{"compound": "amorphous SiO2 with 4.1 OH per nm²", "system": "etch step (*O)2SiF2 + HF(g) + NH3(g) → (*O)SiF3 + *OH + NH3(g) (HF breaking the Si-O back bond, with NH3 as the proton's relay; once the site has reacted with 1 HF), at a site where one Si atom starts bonded to F at 1.57, F at 1.58, O at 1.59, O at 1.61 Å, 1.45 nm² cell", "method": "transition-state theory on RPBE//r2SCAN+rVV10", "remark": "r2SCAN+rVV10 missed its lab check on barriers; a higher saddle may lie on the way; one patch of a glass that a learned potential made; one site of one small amorphous model; the products lie above the transition state; the surface is metastable, as it has a lower form", "log10 of the rate coefficient in s⁻¹ for crossing the activation barrier from the adsorbed state, 25 °C": -0.6, "log10 of the rate coefficient in s⁻¹ for crossing the activation barrier from the adsorbed state, 250 °C": 5.0, "log10 of the rate coefficient in s⁻¹ for crossing the activation barrier from the adsorbed state, 600 °C": 7.9}
{"compound": "otherwise H-covered Si(110)", "system": "reaction SiHCl3(g) → SiCl3* + H* (dissociative adsorption) at two top atoms that surface each other across a trough (bare Si and bare Si), 1.25 nm² cell", "method": "transition-state theory on HSE06-D3(BJ)//r2SCAN+rVV10", "remark": "r2SCAN+rVV10 missed its lab check on barriers", "lg(k/s⁻¹), adsorbed state → TS, at 800 °C": 11.7, "lg(k/s⁻¹), adsorbed state → TS, at 1000 °C": 11.8}
{"compound": "chlorine-passivated (2×1) reconstruction of the silicon (001) surface, outside the reaction site", "system": "reaction H* + H* → H2(g) (recombinative desorption) at the two atoms of one dimer (Ge-H and Ge-H), 2.36 nm² slab cell", "method": "transition-state theory on rev-vdW-DF2//r2SCAN+rVV10", "remark": "r2SCAN+rVV10 missed its lab check on barriers", "log10 of the rate constant in s⁻¹ at 400 °C": -1.0, "log10 of the rate constant in s⁻¹ at 600 °C": 2.4, "log10 of the rate constant in s⁻¹ at 800 °C": 4.5, "log10 of the rate constant in s⁻¹ at 1000 °C": 6.0}